Simulation summary

Cl substituting for Mo at the coincidence interface of tetragonal MoSi2(110) with N-terminated WC-type TaN(0001), one solute atom per 0.71 nm², matched at 4:9 surface cells, rotated by 0.1°, TaN strained by 2.8% and 2.5% by r2SCAN (remark: not checked against measurements; an idealized interface, with no sites tried inside the TaN; may depend strongly on the coverage; the fracture surfaces are metastable; the host has moments that may be an artifact) → impurity segregation energy to the cleaved TaN face from substitutional solution in bulk MoSi2 (negative favours segregation) -10.79 eV